formula & space group & system & method & remark & result \\
\hline
(001) perovskite manganese titanate surface & - & thickness t = 10.2 Å & r2SCAN & not the ground state & magnetization M 1.00 μB per atom \\
(010) InGa$_{2}$Al$_{2}$P$_{5}$ surface & Cm & thickness t = 5.9 Å & PBEsol & - & ionization potential (IP) 5.52 eV \\
(111) Pd$_{6}$Zn$_{2}$B surface & Fm$\bar{3}$m & thickness t = 13.7 Å & r2SCAN & - & density of states N(E) averaged over approximately E$_{F}$ ± 0.2 eV 0.218 states/eV per atom \\
K2NaNbO4 & I-4 & - & HSE12s & - & CBM effective mass 0.63 m_0 \\
Sc$_{5}$ZrRh$_{6}$ & Cmmm & - & HSE06 & - & density of states N(E) averaged over approximately E$_{F}$ ± 0.4 eV 0.346 states/eV per atom \\
Zr$_{4}$C$_{2}$SiSn & P$\bar{6}$m2 & - & r2SCAN & - & cell parameter a 3.351 angstrom; c-axis lattice parameter 14.11 angstrom \\
LaFeF6 & Fm-3m & (001) surface, 8.5 Å film & EV93 & - & electron affinity (EA) 5.44 eV \\
Cd2ZnSe3 & - & (110) film, about 8 Å thick ({21-30} on the underlying hexagonal axes), with Te for the outermost Se & HSE12 & - & calculated band gap 2.90 eV \\
CoAuSn2 & P-3m1 & Cu substituting for Au, 25% Cu & HSE06 & - & density of states N(E) averaged over approximately E$_{F}$ ± 0.4 eV 0.412 states/eV per atom \\
(001) PdAuCu$_{3}$ surface & C2/c & thickness t = 8.7 Å & PBEsol & - & specific surface energy 1.46 J/m^2 \\
Hf$_{3}$Zr$_{2}$V$_{3}$N$_{8}$ & R3m & - & PBEsol & doubtful: the cell's symmetry or starting geometry may have kept it from a lower structure & density of states N(E) averaged over approximately E$_{F}$ ± 0.4 eV 0.543 states/eV per atom \\
Cd2SeTe & Pmm2 & neutral Te vacancy (site 1 of 3), 24-atom cell, from the pure elements & LDA & - & ΔE$_{f}$ 2.48 eV \\
Mg$_{3}$BePo$_{4}$ & P$\bar{4}$3m & - & HSE06 & - & cell volume per atom 33.5 Å³/atom \\
PdV$_{2}$Te$_{6}$ & C2/m & isolated sheet, 2 monolayers & HSE06+D3(BJ) & - & density of states N(E) averaged over approximately E$_{F}$ ± 0.2 eV 0.195 states/eV per atom; spin polarization near E$_{F}$ 2.69 %; largest on-site spin moment 1.874 μB \\
Ta$_{3}$MoIr$_{8}$Co$_{4}$ & Cm & - & HSE06 & - & density of states N(E) averaged over approximately E$_{F}$ ± 0.4 eV 0.411 states/eV per atom; formation energy referenced to the Ama2 phases of TaIr$_{2}$Co and MoIr$_{2}$Co -4.464 meV/atom \\
ferroelectric LiNbO3 & R3c & Se substituting for O, 1 in 24 & HSE06 & doubtful: the cell isn't fully relaxed & substitutional energy 5.21 eV \\
MgTi2C & P63/mmc & (10-10) surface, 13.3 Å film & PBEsol & - & specific surface energy 2.21 J/m^2 \\
Ta$_{3}$Cr$_{8}$Ga & P3m1 & - & optB88-vdW & - & density of states N(E) averaged over approximately E$_{F}$ ± 0.4 eV 0.864 states/eV per atom \\
SnGe$_{11}$ & P1 & Sb$_{Ge}$ (site 9 of 11), substitution level 1/33 & optPBE-vdW & - & density of states N(E) averaged over approximately E$_{F}$ ± 0.4 eV 0.169 states/eV per atom \\
(001) AuSn$_{2}$ surface & C2/c & thickness t = 10.7 Å & LDA & doubtful & density of states N(E) averaged over approximately E$_{F}$ ± 0.2 eV 0.520 states/eV per atom \\
IrCo$_{3}$Si$_{2}$ & Pmc2$_{1}$ & neutral V$_{Si}$ (10-fold site), supercell size: 24 atoms & SOGGA & - & density of states N(E) averaged over approximately E$_{F}$ ± 0.4 eV 1.033 states/eV per atom; spin polarization near E$_{F}$ -29.91 %; total magnetic moment per cell 9.696 μB; largest on-site spin moment 1.229 μB \\
(311) L12 Pt$_{3}$Sn surface & - & thickness t = 3.6 Å & LDA & - & workfunction 5.12 eV \\
CaAg2Ga2 & P4/nmm & - & r2SCAN & - & density of states N(E) averaged over approximately E$_{F}$ ± 0.2 eV 0.422 states/eV per atom \\
BeHg$_{3}$S$_{4}$ & Amm2 & - & PBEsol & - & E$_{form}$ -0.31 eV atom⁻¹ \\